When the reaction ScBr* → Sc* + Br* on Sc/Si-terminated ScSi(010) (axes c < a < b) is calculated with harmonic transition-state theory on optB88-vdW//rev-vdW-DF2 (remark: the same calculation in rev-vdW-DF2 missed its lab check on barriers), the log10(kf/s⁻¹) at 200 °C is 6.4, the log10(kf/s⁻¹) at 300 °C is 7.5, the log10(kf/s⁻¹) at 400 °C is 8.2 and the log10 of the backward rate constant in site⁻¹ s⁻¹ at 300 °C and unit coverages is 11.5.

We ran hybrid DFT (HSE06) on Ge on Y's site next to Hf on Y's site in cubic Y2O3 (space group Ia-3) (charge -1, spin 1/2, on the Y site with 6 O at a mean 2.28 Å and the Y site with 6 O at a mean 2.28 Å, about C1 symmetry, nucleus: Y with 6 O at 2.20 to 2.35 Å, 3.42 Å from the atom with the most spin) (remark: the isotropic part lacks core polarization) and found that its smallest-magnitude principal component of A(⁸⁹Y) is -7.47 MHz, its intermediate-magnitude principal value of the ⁸⁹Y hyperfine tensor is -7.85 MHz and its largest-magnitude principal value of the ⁸⁹Y hyperfine tensor is -12.5 MHz.

When B substituted at the Nb position in non-crystalline NbN (mean over sites) is calculated with RPBE on r2SCAN geometries (remark: not checked against measurements; a learned potential made the glass; some hops differ from the host atom's; only 2 sites gave a value; sites were chosen for an easy hop of the host's atom), the defect-pair binding energy with a neighbouring V_Nb (positive: attractive, negative: repulsive) is 0.01 eV and the activation energy offset from niobium self-diffusion by vacancy hopping (migration energy difference minus vacancy binding energy) is -0.89 eV.

When a Xe atom (no bond to the surface) of reacted XeF2 (split into Xe (with no bond to the surface) and 2 × F (on Si)) on (111) face of silicon whose topmost atoms each carry a single chlorine atom (coverage 0.87 per nm²) is calculated with HSE06 ΔSCF on r2SCAN+rVV10 geometries (remark: its lab check passed, but had no case like this; other products may be lower), the Xe 3d5/2 BE (vs. E_vac of the adsorbate-free surface, one-point calibration to experiment) is 675.08 eV.

When Be on In's site next to O on P's site in zinc-blende InP (space group F-43m) (charge 0, C3v symmetry, atom: the defect's Be, with 3 P as neighbours) is calculated with DFT (r2SCAN), the Einstein frequency along the stiffest axis (all other atoms fixed) is 514 1/cm, the single-atom vibrational frequency along the axis of intermediate stiffness with all other atoms frozen is 514 1/cm and the lowest vibrational wavenumber from the single-atom partial Hessian (all other atoms frozen) is 315 1/cm.

We ran r2SCAN with HSE06 band edges on a lithium dopant on a hafnium site (Li_Hf) in ordered Hf0.5Zr0.5O2 (space group P21) (an ordered alloy) (remark: the host's gap may be too narrow; the carriers probably lie mostly on the host's atoms) and found that its (-/3-) transition level above the valence band is 1.60 eV and its (-/3-) transition level below the conduction band is 4.11 eV.

When interstitial Au in Mo2C (space group Pbcn) is calculated with PBEsol on r2SCAN geometries (remark: not checked against measurements), the E_sol(Au) vs. bulk Au is 6.89 eV.

We ran LAK on r2SCAN geometries on an In atom (bonded to 6 O; 3.78 Å from the defect) at an O vacancy (charge 0; the missing O was bonded to 1 Ga and 3 Zn; nearest metals Ga at 1.6 Å, Zn at 1.7 Å, Zn at 1.9 Å, Zn at 2.4 Å and Zn at 3.4 Å) in amorphous 2:1:3 indium-gallium-zinc oxide (remark: such values missed their lab check, which had only other elements; a learned potential made the glass) and found that its ¹¹⁵In nuclear quadrupole coupling constant (C_Q) is -321 MHz.

We ran rev-vdW-DF2 on adsorbed OH on the clean (001) face of tetragonal W2N (isostructural with β-Mo2N) (coverage 0.68 per nm², intact) (remark: the clean slab may have lower forms; the surface is metastable, as it has a lower form; a bond of the surface opens) and found that its min. d(O–W), adsorbate O to surface W is 2.16 angstrom.

When NO coadsorbed with EtCp on Rh(111) (EtCp preadsorbed at 1.9 nm⁻²) (1.57 nm² cell) is calculated with r2SCAN+rVV10//rev-vdW-DF2 (remark: the same calculation in rev-vdW-DF2 missed its lab check on clean surfaces; the slab's lower magnetic state isn't used; the clean surface's cell may differ in width), the adsorption energy difference from the bare surface (positive if weaker) is -0.13 eV.

When adsorbed H on CH3-precovered (3.8 nm⁻²) Si-terminated PtSi(011) (cell axes ordered b < a < c) (1.58 nm² cell) is calculated with rev-vdW-DF2, the minimum bond length from adsorbed-species hydrogen to surface silicon is 1.50 angstrom.

When a Ga atom (neighbours O at 1.86, 1.90, 1.93, 2.00 and 2.05 Å; nearest metal In at 3.10 Å) in amorphous 3:1:1 indium-gallium-zinc oxide (defect-free, quenched sample 5) is calculated with HSE06 ΔSCF on r2SCAN geometries (remark: not checked against measurements; a learned potential made the glass), the ΔEB(Ga 2p) with respect to the pristine-film Ga average is 0.05 eV.

When the 108 O atoms in amorphous indium-gallium oxide (3:1 In:Ga) (defect-free, quenched sample 7) is calculated with LAK on r2SCAN geometries (remark: such values missed their lab check; a learned potential made the glass), the avg. ¹⁷O QCC magnitude (C_Q, all sites) is 3.30 MHz, the magnitude of the ¹⁷O quadrupole coupling constant C_Q averaged over the 46 atoms with 3 metal nearest neighbors is 4.40 MHz and the magnitude of the ¹⁷O quadrupole coupling constant C_Q averaged over the 61 atoms with 4 metal nearest neighbors is 2.48 MHz.

When the band of the C-H stretch of CH bonded to two C, Pt and Ru (4 modes per cell) at the reacting site after the step Pt(MeCp)Me3 → C9H15Pt* + H* (Pt(MeCp)Me3 dissociates at a C-H bond of the ring's methyl) on bare Ru(0001) (1.0 nm² cell) is calculated with r2SCAN+rVV10 (remark: such values missed their lab check in r2SCAN+rVV10; the product may have lower forms), the harmonic vibrational frequency of the band's lowest mode is 3156 1/cm and the harmonic frequency ω of the band's highest-frequency mode is 3176 1/cm.

When the reaction Mo((CH3)3CN)2Cl2* → Mo((CH3)3CN)Cl2* + (CH3)3CN* on Mo(110) precovered with 5.7 CH3 per nm² (1.75 nm² cell) is calculated with RPBE//rev-vdW-DF2 (remark: a ligand has nearly left the adsorbed molecule; the barrier may be too high, as the path starts above the reactants' lowest state; the reactant is unbound in this method, so this means little), the energy barrier for the surface reaction from the adsorbed initial state is 1.52 eV.

We ran DFT (r2SCAN) on (111) cleavage with P replacing Ge atoms at the fracture plane in cubic germanium (space group Fd-3m) (1.79 P per nm² or 1 per 4 primitive cells of the plane, neutral cell, cut between atomic planes 2.46 Å apart) and found that its max. atomic magnetic moment (rigid opening displacement δ = 0.9 Å) is 0.12 Bohr magnetons, its max. atomic magnetic moment (rigid opening displacement δ = 1.4 Å) is 0.24 Bohr magnetons, its max. atomic magnetic moment (rigid opening displacement δ = 2.2 Å) is 0.27 Bohr magnetons and its largest local moment μ_max in the unrelaxed, widely separated halves is 0.28 Bohr magnetons.